DFT results

Within r²SCAN ΔSCF on r²SCAN+rVV10 geometries, a C atom (in C9H24HfN3O3; bonded to 3 H and N; one of 3 alike) of the adsorbed product of the step O-Hf(NEtMe)3* + O3 → O-Hf(NEtMe)2(NMeCHMe-OOOH)* (earlier: Hf(NEtMe)4 binds at O-H and loses NEtMe as HNEtMe) on hydroxylated α-cristobalite SiO2(101) (single silanols, 4.9 OH/nm²) (areal coverage of 0.61 per square nanometer) (remark: not checked against measurements; the product may have lower forms) is found to have a core-level shift of C 1s, referenced to C bonded to 3 H and N in isolated Hf(NEtMe)4, mean of 4 such atoms of 0.01 eV, a ΔBE_initial(C 1s) vs. C bonded to 3 H and N in gas-phase Hf(NEtMe)4, 4-atom mean of 0.44 eV and a ΔBE_final(C 1s) vs. gas-phase TEMAHf, C with 3 H and N neighbours, mean over 4 such atoms of -0.43 eV.